Calculated properties

formula	symmetry	system	theory	remark	total magnetic moment per cell [Bohr magnetons]	maximum site-projected spin moment [Bohr magnetons]
ilmenite NiTiO₃	-	P atom occupying a Ti lattice site, sublattice concentration 1/8	GGA-PBEsol	not the ground state	15	1.458
Ta₂O₅	Pmmn	Al atom occupying a Ta lattice site, 12.5% Al substitution	r²SCAN+rVV10	doubtful: the moment doesn't fit the electron count, so bands are partly filled on this k-mesh	1.738	0.985